Simulation summary

According to r²SCAN on HSE06 geometries, the O–N complex (OP–NP) in zinc-blende gallium phosphide (space group F-43m) (charge 0, spin 1/2, about Cs symmetry, nucleus: P with 4 Ga at 2.35 to 2.43 Å, 2.43 Å from the atom with the most spin, mean of 2 alike) (remark: the isotropic part lacks core polarization) has an isotropic component of the phosphorus-31 hyperfine tensor of 149 MHz and a dipolar ³¹P hyperfine coupling T (A∥ = A<sub>iso</sub> + 2T) of 20.7 MHz. At the PBEsol on HSE06 geometries level, the vacancy–Si complex (VP–SiIn) in zinc-blende indium phosphide (space group F-43m) (charge +1, spin 1/2, about Cs symmetry, nucleus: P with 1 Si at 2.28 Å and 3 In at 2.61 to 2.62 Å, 2.28 Å from the atom with the most spin, mean of 3 alike) (remark: the isotropic part lacks core polarization; in a test radical the isotropic part was over 25% off the all-electron value) shows an isotropic component of the phosphorus-31 hyperfine tensor of 69.4 MHz and a dipolar ³¹P hyperfine coupling T (A∥ = A<sub>iso</sub> + 2T) of 16.8 MHz. At the HSE06 level, La on Hf's site next to P on Si's site in HfSiO4 (space group I41/amd) (charge +1, spin 1/2, about C2v symmetry, nucleus: P with 4 O at 1.53 to 1.54 Å, part of the defect, 5.31 Å from the atom with the most spin) (remark: the isotropic part lacks core polarization) shows an isotropic component of the phosphorus-31 hyperfine tensor of -0.11 MHz and a dipolar ³¹P hyperfine coupling T (A∥ = A<sub>iso</sub> + 2T) of -0.18 MHz. According to HSE06, P on Si's site next to Y on Zr's site in ZrSiO4 (space group I41/amd) (charge +1, spin 1/2, about Cs symmetry, nucleus: P with 4 O at 1.53 to 1.54 Å, part of the defect, 5.29 Å from the atom with the most spin) (remark: the isotropic part lacks core polarization) has an isotropic component of the phosphorus-31 hyperfine tensor of -0.07 MHz and a dipolar ³¹P hyperfine coupling T (A∥ = A<sub>iso</sub> + 2T) of 0.16 MHz.